## GeAsSe [Pnna], 2D slab, layer count 2
PBE+D3(BJ) results
remark: doubtful: the k-points may have missed a band edge, or a crossing of bands
mean electron mass: 0.83 electron masses

## Bi2Se2IBr [Pmn21]
DFT-PBEsol results
hole mass (harmonic mean over directions): 0.713 m_e

## indium monotelluride (010) [C2/m], d_slab = 6.7 Å
DFT-HSE06 results
remark: doubtful: the step to a band edge, which was taken from another method's bands, may not hold here
ionization potential: 5.24 eV

## TiSnS4 [C2/m]
DFT-PBE results
density of states within about 0.4 eV of the Fermi level: 0.210 states/eV per atom

## InSbSe3 [R3m], 2D slab, layer count 2
PBE+D3(BJ) results
cleavage energy: 0.41 J/m²

## WMoS3Se [Cm], 2D slab, layer count 3
HSE06@PBE results
calculated smallest direct gap: 1.282 eV

## Hg4SeTe3 [Cm]
SCAN results
remark: doubtful: it includes the strain energy of another functional's geometry
energy of formation: -0.15 eV per atom

## HfTiC2 [R-3m], (10-10) surface, 3.7 Å film
DFT-PBEsol results
ionization potential: 3.98 eV

## SrCaH4, (010)-oriented film, roughly 14 angstroms thick, using the ordered phase's crystallographic axes, outermost hydrogen atoms replaced by fluorine
DFT (LDA) results
ionization potential: 4.02 eV

## NaMgAs [P4/nmm], neutral As interstitial, 48-atom cell, from the pure elements
r2SCAN+D3(BJ) results
remark: doubtful: it includes the strain energy of another functional's geometry
defect formation energy: 1.83 eV

## Bi2Te2Se [R-3m], sheet, 1 layer
PBE+D3(BJ) results
cleavage energy: 0.43 J/m²

## InGaSeTe [R3m], 2D slab, 1L nanosheet
PBE+D3 results
calculated smallest direct gap: 0.466 eV

## PbCdSSe [R3m], (11-20) surface, 6.3 Å film
DFT-PBE results
surface energy: 0.27 J/m²

## PbSnSTe (11-20) [R3m], d_slab = 6.6 Å
DFT-PBE results
calculated smallest direct gap: 0.702 eV

## Si2GeN4 [P21/m]
DFT-PBE results
density: 3.881 g/cm³
mean distance to the nearest neighbour: 1.758 Å
lattice constant a: 7.792 Å
lattice constant b: 2.985 Å
lattice constant c: 7.824 Å
β of the conventional cell: 119.7 °

## Ga2InN3 [P3m1], neutral nitrogen self-interstitial, 24-atom cell, chemical potentials of the pure elements
DFT-PBEsol results
defect formation energy: 3.84 eV